Relaxed structures from a DFT study of the reaction Zn(C2H5)2(g) → ZnC2H5* + C2H5* (dissociative adsorption; ZnC2H5 goes to the As atom and C2H5 to the Ga atom) at the two atoms of one dimer (bare Ga and bare As) on clean GaAs(001)-c(4×4)α

They can include metastable forms and reference structures, such as a clean host or a free molecule. Learned potentials proposed many of the starting structures, and made any amorphous part.

A slab (As35C4Ga27H22Zn), relaxed in r2SCAN+rVV10 with the first 28 atoms held:
89
Lattice="11.2954 0 0 0 11.2954 0 0 0 30" pbc="T T F"
H 0.589 0.589 6
H 6.237 0.589 6
H 2.235 2.235 6
H 7.882 2.235 6
H 5.058 5.058 6
H 10.706 5.058 6
H 0.589 6.237 6
H 6.237 6.237 6
H 2.235 7.882 6
H 7.882 7.882 6
H 5.058 10.706 6
H 10.706 10.706 6
As 1.412 1.412 6.994
As 7.06 1.412 6.994
As 4.236 4.236 6.994
As 9.883 4.236 6.994
As 1.412 7.06 6.994
As 7.06 7.06 6.994
As 4.236 9.883 6.994
As 9.883 9.883 6.994
Ga 2.824 0 8.406
Ga 8.472 0 8.406
Ga 0 2.824 8.406
Ga 5.648 2.824 8.406
Ga 2.824 5.648 8.406
Ga 8.472 5.648 8.406
Ga 0 8.472 8.406
Ga 5.648 8.472 8.406
As 9.877 1.435 9.816
As 4.235 1.458 9.817
As 1.462 4.232 9.822
As 7.094 4.205 9.811
As 4.205 7.097 9.818
As 9.885 7.107 9.82
As 1.436 9.876 9.814
As 7.105 9.885 9.823
Ga 0.029 0.025 11.224
Ga 5.697 0.053 11.209
Ga 5.621 5.616 11.171
Ga 0.051 5.699 11.203
Ga 2.911 2.901 11.271
Ga 8.546 2.879 11.255
Ga 2.88 8.558 11.263
Ga 8.6 8.6 11.26
As 7.09 7.085 12.45
As 1.469 1.462 12.594
As 10.012 4.235 12.621
As 4.231 10.032 12.641
As 7.127 1.456 12.664
As 1.456 7.129 12.657
As 4.282 4.265 12.759
As 9.968 9.975 12.766
Ga 8.483 5.661 13.821
Ga 5.657 8.476 13.811
Ga 2.829 0.165 14.146
Ga 5.647 2.728 14.144
Ga 0.141 2.833 14.101
Ga 2.73 5.629 14.113
Ga 8.665 0.262 14.174
Ga 0.25 8.663 14.163
As 9.863 7.097 15.264
As 7.1 9.85 15.262
As 4.308 7.124 15.426
As 7.159 4.304 15.464
As 1.458 4.22 15.641
As 10.193 1.4 15.701
As 4.254 1.456 15.712
As 1.388 10.168 15.718
Ga 3.567 9.309 16.113
Ga 9.361 3.582 16.193
Ga 6.491 6.493 16.183
As 10.924 5.428 16.79
As 8.196 8.189 16.784
As 5.4 10.83 16.794
H 3.939 4.665 17.197
H 7.545 1.538 17.516
Zn 5.724 3.181 18.159
C 4.262 4.452 18.222
C 7.262 2.029 18.454
H 8.729 3.678 18.462
H 2.674 3.013 18.612
H 4.613 5.409 18.635
C 8.46 2.776 19.042
C 3.067 3.941 19.035
H 2.242 4.661 19.046
H 6.973 1.217 19.129
H 9.361 2.159 19.101
H 8.252 3.156 20.046
H 3.337 3.74 20.075

A slab (As35C4Ga27H22Zn), relaxed in r2SCAN+rVV10 with the first 28 atoms held:
89
Lattice="11.2954 0 0 0 11.2954 0 0 0 30" pbc="T T F"
H 0.589 0.589 6
H 6.237 0.589 6
H 2.235 2.235 6
H 7.882 2.235 6
H 5.058 5.058 6
H 10.706 5.058 6
H 0.589 6.237 6
H 6.237 6.237 6
H 2.235 7.882 6
H 7.882 7.882 6
H 5.058 10.706 6
H 10.706 10.706 6
As 1.412 1.412 6.994
As 7.06 1.412 6.994
As 4.236 4.236 6.994
As 9.883 4.236 6.994
As 1.412 7.06 6.994
As 7.06 7.06 6.994
As 4.236 9.883 6.994
As 9.883 9.883 6.994
Ga 2.824 0 8.406
Ga 8.472 0 8.406
Ga 0 2.824 8.406
Ga 5.648 2.824 8.406
Ga 2.824 5.648 8.406
Ga 8.472 5.648 8.406
Ga 0 8.472 8.406
Ga 5.648 8.472 8.406
As 9.877 1.434 9.817
As 4.235 1.459 9.815
As 1.46 4.233 9.822
As 7.094 4.205 9.812
As 4.205 7.097 9.819
As 9.885 7.106 9.818
As 1.436 9.875 9.814
As 7.105 9.886 9.824
Ga 0.03 0.024 11.226
Ga 5.697 0.057 11.207
Ga 5.619 5.616 11.173
Ga 0.049 5.7 11.205
Ga 2.91 2.901 11.267
Ga 8.548 2.881 11.256
Ga 2.88 8.557 11.265
Ga 8.6 8.597 11.257
As 7.092 7.084 12.449
As 1.471 1.463 12.591
As 10.011 4.237 12.626
As 4.231 10.035 12.637
As 7.126 1.461 12.663
As 1.455 7.127 12.66
As 4.275 4.266 12.761
As 9.97 9.968 12.765
Ga 8.478 5.661 13.827
Ga 5.66 8.481 13.801
Ga 2.829 0.164 14.144
Ga 5.643 2.734 14.143
Ga 0.148 2.836 14.1
Ga 2.721 5.625 14.123
Ga 8.666 0.26 14.163
Ga 0.249 8.656 14.17
As 9.86 7.089 15.275
As 7.102 9.854 15.254
As 4.31 7.132 15.405
As 7.143 4.315 15.466
As 10.203 1.392 15.68
As 4.251 1.459 15.71
As 1.451 4.218 15.663
As 1.388 10.169 15.719
Ga 3.568 9.308 16.115
Ga 9.335 3.554 16.183
Ga 6.479 6.505 16.217
As 10.894 5.406 16.808
As 8.197 8.202 16.781
As 5.404 10.837 16.787
H 4.051 4.651 17.298
H 7.615 1.503 17.456
Zn 5.846 3.141 18.196
C 4.451 4.482 18.303
C 7.464 2.083 18.373
H 8.286 2.825 18.396
H 5.909 6.139 18.427
H 4.264 6.618 18.821
H 3.604 4.115 18.89
C 4.972 5.786 18.906
H 6.811 0.404 19.587
H 8.553 0.654 19.622
C 7.589 1.171 19.594
H 5.238 5.676 19.96
H 7.489 1.727 20.529

A slab (As35C4Ga27H22Zn), relaxed in r2SCAN+rVV10 with the first 28 atoms held:
89
Lattice="11.2954 0 0 0 11.2954 0 0 0 30" pbc="T T F"
H 0.589 0.589 6
H 6.237 0.589 6
H 2.235 2.235 6
H 7.882 2.235 6
H 5.058 5.058 6
H 10.706 5.058 6
H 0.589 6.237 6
H 6.237 6.237 6
H 2.235 7.882 6
H 7.882 7.882 6
H 5.058 10.706 6
H 10.706 10.706 6
As 1.412 1.412 6.994
As 7.06 1.412 6.994
As 4.236 4.236 6.994
As 9.883 4.236 6.994
As 1.412 7.06 6.994
As 7.06 7.06 6.994
As 4.236 9.883 6.994
As 9.883 9.883 6.994
Ga 2.824 0 8.406
Ga 8.472 0 8.406
Ga 0 2.824 8.406
Ga 5.648 2.824 8.406
Ga 2.824 5.648 8.406
Ga 8.472 5.648 8.406
Ga 0 8.472 8.406
Ga 5.648 8.472 8.406
As 9.871 1.437 9.814
As 4.236 1.459 9.821
As 1.459 4.235 9.822
As 7.096 4.204 9.81
As 4.205 7.096 9.812
As 9.889 7.104 9.823
As 1.437 9.872 9.812
As 7.104 9.89 9.825
Ga 0.008 0.007 11.21
Ga 5.699 0.061 11.217
Ga 5.631 5.629 11.164
Ga 0.057 5.698 11.216
Ga 2.91 2.908 11.266
Ga 8.549 2.883 11.261
Ga 2.883 8.553 11.259
Ga 8.595 8.593 11.258
As 7.093 7.088 12.451
As 1.454 1.449 12.56
As 9.985 4.265 12.634
As 4.263 9.993 12.631
As 7.131 1.465 12.675
As 4.285 4.28 12.748
As 1.461 7.135 12.669
As 9.96 9.959 12.771
Ga 8.439 5.679 13.869
Ga 5.685 8.448 13.854
Ga 0.078 2.786 14.044
Ga 2.789 0.08 14.056
Ga 5.735 2.845 14.142
Ga 2.853 5.745 14.123
Ga 8.641 0.229 14.183
Ga 0.23 8.641 14.185
As 9.846 7.089 15.294
As 7.092 9.848 15.288
As 4.256 1.424 15.517
As 1.424 4.267 15.489
As 7.112 4.415 15.505
As 4.421 7.117 15.473
As 10.175 1.389 15.7
As 1.389 10.17 15.706
Ga 9.265 3.55 16.108
Ga 3.552 9.257 16.113
As 10.879 5.354 16.795
Ga 6.394 6.405 16.833
As 8.202 8.206 16.823
As 5.358 10.869 16.8
Zn 2.515 2.564 16.961
H 2.468 11.189 18.622
H 5.161 5.177 18.686
C 5.829 6.043 18.695
H 0.977 1.928 18.837
C 2.067 2.028 18.791
H 4.242 7.533 18.778
H 3.835 0.825 19.227
C 2.745 0.742 19.256
H 6.72 5.756 19.261
C 5.152 7.258 19.322
H 5.808 8.133 19.322
H 2.326 2.863 19.451
H 2.469 0.475 20.282
H 4.86 7.073 20.36
